DFT results

formula  space group  system  functional  remark  result
Sb2SSeTe  -  neutral S vacancy (site 1 of 2) in a sheet, 20-atom cell  HSE06 hybrid DFT  -  valence band maximum below the vacuum level 4.50 eV
Ca2CdAs2  Cmc21  (110) surface, 12.4 Å film  HSEsol  -  electron affinity 2.37 eV
FrMnBr₃  P6₃/mmc  neutral Br monovacancy, periodic cell with 30 atoms  r²SCAN+rVV10  not the ground state  net spin magnetisation per cell 29 μ_B; maximum spin magnetic moment on a single atom 4.499 μ_B
CrGaSe₃  P2₁/m  free-standing 2D crystal, thickness 1 layer  DFT-LDA  -  valence band maximum below the vacuum level 5.67 eV
CoGaGe  F-43m  (110) surface, 11.8 Å film  DFT-LDA  doubtful: it includes the strain energy of another functional's geometry  surface energy γ 1.45 J m-2
B20 PtAl  -  Ta substitutional on Pt, site fraction 1/32  DFT (PBEsol)  -  ΔE_sub 3.36 eV
In₂S₂Se  R3̄m  free-standing 2D crystal, 2L  rVV10  doubtful: the cells may differ in a second way, such as a distortion that only some of them made, so their differences needn't come from the stated change  cleavage energy 0.30 J m-2
RuTlF₆  R3̄m  -  DFT (PBEsol)  -  volume 16.3 A^3/atom
(100) SnGeSSe surface  Pmmn  4.0 Å thick layer  HSE06 hybrid DFT  -  calculated E_g^dir 2.087 eV
(112̄0) InSnBi surface  P3m1  6.8 Å thick layer  r²SCAN+SOC  doubtful: it includes the strain energy of another functional's geometry  surface energy γ 0.23 J m-2
(001) orthorhombic strontium stannate surface  Pnma  5.7 Å thick layer  r2SCAN meta-GGA  -  electron affinity 2.68 eV
Ag₅Au₃CuSn₂  Cm  -  PET-OMat-S (machine-learned potential)  -  K_0 74 GPa